{"compound": "TiC", "space_group": "Fm-3m", "system": "interstitial Ar, another low site, Ar takes a site of C and pushes that atom out, Ar next to 6 Ti and 12 C, host C displaced off the lattice sites, 0.04 Å from the nearest ideal C site", "method": "r²SCAN", "vibrational energy ħω of Ar in the fixed host (lowest of three modes) [meV]": 33, "vibrational energy ħω of Ar in the fixed host (middle of three modes) [meV]": 36, "vibrational energy ħω of Ar in the fixed host (highest of three modes) [meV]": 37}